Compound & Symmetry & Functional & Bulk modulus [GPa] \\
\hline
Ta$_{6}$AgAu$_{3}$ & #38 & PBEsol & 209 \\
TiPtCu & #129 & PBEsol & 184 \\
Cd2CuInS4 & I-42m & PET-MAD-S 1.6 (machine-learned potential) & 64 \\
ordered Ru$_{5}$Si$_{0.5}$Ge$_{0.5}$ & #12 & PET-OMat-S (machine-learned potential) & 253 \\